## low-density a-InGaZnO₄ (ρ = 5.24 g/cm³), O atom (bonded to 2 In and 1 Zn; 3.77 Å from the defect) at interstitial H (charge -1; as H on metal; nearest metals Ga at 1.5 Å, Ga at 2.8 Å, Zn at 3.0 Å, Ga at 3.1 Å and Zn at 3.7 Å)
HSE06 on r2SCAN geometries results
remark: such values missed their lab check; a learned potential made the glass; usually not the lowest form at this charge
¹⁷O QCC (C_Q): 3.39 MHz